Computed values

When a neutral platinum vacancy (V(Pt)) in PtCu2 (I4/mmm) (calculated in a cell of 27 atoms) is calculated with DFT (PBEsol), the D(E) averaged from about 0.4 eV below to about 0.4 eV above E_F is 0.491 states/eV per atom. We ran WC on neutral interstitial nitrogen (N(i)) in TiAl (P-6m2) (calculated in a cell of 36 atoms) and found that its D(E) averaged from about 0.4 eV below to about 0.4 eV above E_F is 0.986 states/eV per atom. When niobium replacing vanadium (Nb(V)) in a sheet of VSe2 (biaxial strain ε_∥ = +1.5%, Nb doping level 25%) is calculated with r2SCAN meta-GGA (remark: not the ground state), the D(E) averaged from about 0.4 eV below to about 0.4 eV above E_F is 0.439 states/eV per atom and the electron spin polarization in an energy window around E_F is 33.69 %. When Al substituting for Ge in a sheet of GeGaSbTe4 (1 in 4) is calculated with DFT (PBE), the D(E) averaged from about 0.4 eV below to about 0.4 eV above E_F is 0.375 states/eV per atom. We ran r²SCAN+rVV10 on selenium replacing sulfur (Se(S)) (next to 3 Re) in SnReS4 (P-6m2) (1-in-16 replacement) and found that its D(E) averaged from about 0.4 eV below to about 0.4 eV above E_F is 0.315 states/eV per atom. We ran GFN1-xTB (tight binding) on bismuth replacing tin (Bi(Sn)) in ordered Si0.5Ge0.375Sn0.125 (P3m1) (1-in-4 replacement) and found that its D(E) averaged from about 0.4 eV below to about 0.4 eV above E_F is 0.192 states/eV per atom. When ZrP (Fm-3m) is calculated with DFT-LDA (remark: doubtful: the k-mesh, or the interpolation on it, may be too coarse), the D(E) averaged from about 0.4 eV below to about 0.4 eV above E_F is 0.472 states/eV per atom. When a neutral carbon vacancy (V(C)) in TaC (I4/mmm) (32-atom simulation cell, -1.6% equibiaxial strain parallel to (001)) is calculated with rSCAN, the D(E) averaged from about 0.4 eV below to about 0.4 eV above E_F is 0.301 states/eV per atom. When FeCo6Pt7 (P4/mmm) is calculated with AM05, the D(E) averaged from about 0.4 eV below to about 0.4 eV above E_F is 1.185 states/eV per atom, the electron spin polarization in an energy window around E_F is -59.92 % and the highest spin moment of any atom is 2.931 Bohr magnetons. We ran DFT-LDA on a neutral O interstitial in TaNbCN (R3m) (28-atom cell) and found that its D(E) averaged from about 0.4 eV below to about 0.4 eV above E_F is 0.303 states/eV per atom. When Au substituting for Pd in PdAs2 (Pa-3) (1 in 8) is calculated with DFT (PBEsol), the D(E) averaged from about 0.4 eV below to about 0.4 eV above E_F is 0.259 states/eV per atom. We ran DFT (PBE) on a neutral arsenic vacancy (V(As)) in NaCl-type LaAs (calculated in a cell of 32 atoms) and found that its D(E) averaged from about 0.4 eV below to about 0.4 eV above E_F is 0.298 states/eV per atom.